Within r2SCAN meta-GGA, tetragonal NaCoP [P4/nmm] is found to have a compression modulus of 62 GPa.
Within r2SCAN meta-GGA, tetragonal Ta2Ni2Ru [I4/mmm] is found to have a compression modulus of 252 GPa.